MACE-MPA-0 (machine-learned potential) run on tetragonal Fe2PdNi(100) slab (I4/mmm), 9.0 Å thick film finished: surface energy = 2.00 J/m2
HSE06 run on tetragonal Ba4InO(001) slab (I4_1/a), 9.0 Å thick film (remark: doubtful: it includes the strain energy of another functional's geometry) finished: surface energy = 0.32 J/m2